Calculated properties

Crystal  Case  Theory  Remark  Result
amorphous phase of InGaZnO<sub>4</sub> (270 K/ps quench)  O atom (bonded to 3 In; 3.35 Å from the defect) at interstitial H (charge -1; as H on metal; nearest metals In at 1.7 Å, Zn at 3.0 Å, Ga at 3.2 Å, Zn at 3.4 Å and Zn at 3.5 Å)  LAK on r²SCAN geometries  such values missed their lab check; a learned potential made the glass; usually not the lowest form at this charge  quadrupole coupling C_Q of ¹⁷O 5.05 MHz
amorphous phase of In-Ga-Zn-O with 1:1:2 cation stoichiometry  O atom (bonded to 1 Ga and 3 Zn; 2.73 Å from the defect) at interstitial H (charge -1; as H on metal; nearest metals Zn at 1.5 Å, In at 2.0 Å, In at 3.3 Å, Zn at 3.6 Å and In at 3.7 Å)  LAK on r²SCAN geometries  such values missed their lab check; a learned potential made the glass; usually not the lowest form at this charge; includes a lasting rearrangement of the glass  quadrupole coupling C_Q of ¹⁷O 3.16 MHz
amorphous phase of In-Ga-Zn-O with 3:1:2 cation stoichiometry  O atom (bonded to 1 In and 2 Ga; to 1 In and 3 Ga without the defect; 2.33 Å from the defect) at an O vacancy holding one H (charge -1; as H on metal; the missing O was bonded to 2 In and 1 Ga; nearest metals In at 2.0 Å, In at 2.3 Å, Ga at 2.4 Å, Ga at 3.0 Å and Zn at 3.5 Å)  LAK on r²SCAN geometries  such values missed their lab check; a learned potential made the glass; metals trap two of the electrons, and in HSE06 such forms are almost never as stable as charge +1  quadrupole coupling C_Q of ¹⁷O 2.56 MHz
In-Ga-O in the amorphous phase (In:Ga at. ratio 1:1)  O atom (bonded to 3 In; to 4 In without the defect; 2.58 Å from the defect) at an O vacancy holding one H (charge +1; as H on metal; the missing O was bonded to 4 In; nearest metals In at 2.2 Å, In at 2.3 Å, In at 2.4 Å, In at 2.5 Å and In at 3.7 Å)  LAK on r²SCAN geometries  such values missed their lab check; a learned potential made the glass  quadrupole coupling C_Q of ¹⁷O 3.45 MHz
amorphous In-Ga-Zn oxide (In:Ga:Zn = 1:4:1)  O atom (bonded to 1 In and 3 Ga; to 1 In and 2 Ga without the defect; 2.70 Å from the defect) at an O vacancy (charge +2; the missing O was bonded to 1 In and 2 Ga; nearest metals Ga at 2.1 Å, Ga at 2.3 Å, Ga at 2.5 Å, In at 2.9 Å and Ga at 2.9 Å)  HSE06 on r²SCAN geometries  such values missed their lab check; a learned potential made the glass  quadrupole coupling C_Q of ¹⁷O 4.72 MHz
amorphous In-Ga-Zn oxide (In:Ga:Zn = 2:1:1)  O atom (bonded to 2 In and 2 Zn; 3.03 Å from the defect) at an O vacancy holding two H (charge +2; as one H on metal and a hydroxyl; the missing O was bonded to 2 In and 2 Zn; nearest metals Zn at 1.9 Å, In at 2.2 Å, In at 2.2 Å, Zn at 2.6 Å and Zn at 3.5 Å)  r2SCAN  such values missed their lab check; a learned potential made the glass  quadrupole coupling C_Q of ¹⁷O 1.23 MHz; field-gradient asymmetry η 0.37
amorphous phase of In-Ga-Zn-O with 2:1:3 cation stoichiometry  O atom (bonded to 2 In and 1 Zn; to 3 In and 1 Zn without the defect; 2.95 Å from the defect) at an O vacancy (charge +2; the missing O was bonded to 1 In and 2 Zn; nearest metals Zn at 2.2 Å, Zn at 2.3 Å, In at 2.4 Å, Zn at 3.1 Å and In at 3.1 Å)  LAK on r²SCAN geometries  such values missed their lab check; a learned potential made the glass  quadrupole coupling C_Q of ¹⁷O 5.18 MHz
Ga-Zn-O in the amorphous phase (Ga:Zn at. ratio 1:2)  O atom (neighbours Zn at 1.87 Å (which has 4 O), Zn at 1.89 Å (4 O), Zn at 2.01 Å (3 O), Zn at 2.16 Å (4 O); 2.58 Å from the defect) at an O vacancy holding one H (charge -1; as H on metal; the missing O was bonded to 2 Ga and 1 Zn; nearest metals Ga at 1.6 Å, Ga at 1.7 Å, Zn at 2.1 Å, Zn at 2.6 Å and Zn at 3.5 Å)  HSE06 on r²SCAN geometries  such values missed their lab check; a learned potential made the glass; metals trap two of the electrons, and in HSE06 such forms are almost never as stable as charge +1  quadrupole coupling C_Q of ¹⁷O 2.94 MHz; field-gradient asymmetry η 0.50